First-principles data

Formula, Space group, System, Method, Calculated band gap [eV], lab value
CsSrF3, No. 221, -, GW (G₀W₀@PBE), 9.56, -
Sc2GaAl3N6, No. 8, +1% uniaxial strain along [001], LDA, 3.16, -
Sb2S3, No. 12, -, LDA, 0.69, Sb2S3 (Pnma): band gap = 1.7 eV (0 K)
SrBi3, No. 221, -, PW91, 0.00, "band gap = 0 eV (L1_2, a metal, no gap)"
β-Ga2O3, C2/m, "+3% biaxial strain in the (100) plane, other dimensions held", PBE+D3(BJ), 1.74, unstrained Ga2O3 (C2/m): band gap = 4.85 eV (300 K)
VMn3N, No. 221, -, revPBE, 0.00, -
cubic In2Ge2O7, -, at 6 GPa, HSE06@PBE, 3.30, In2Ge2O7 (C2/m) at ambient pressure: band gap = 4.43 eV
MgCdZn2O4, Pm, -, PBEsol, 0.60, -
4H-SnSe2, -, -, HSE06@PBE, 0.72, "SnSe2 (phase not stated): band gap = 1.0 eV (indirect, bulk)"
YScO3, No. 10, -, LDA, 3.42, YScO3 (amorphous): band gap = 6.0 eV (film)
Sr3ReH7, P63/mmc, -3% uniaxial strain along [0001], HSE06@PBE, 1.84, -
Ge2Bi2Te5, No. 8, -, HSE03, 0.43, -